Simulation summary

Within DFT-r2SCAN, a substitutional B impurity (Ga or In site) at the In0.25Ga0.75N/GaN(0001) interface (2.85 x 10^14 cm^-2) is found to have a ΔE_seg (GaN bulk → interface) of -0.66 eV, a ΔE_seg (In0.25Ga0.75N bulk → interface) of -0.07 eV, a site-energy difference ΔE (In0.25Ga0.75N interior − GaN interior) of -0.59 eV and a shift of the VBO and CBO (In0.25Ga0.75N − GaN) of -0.15 eV.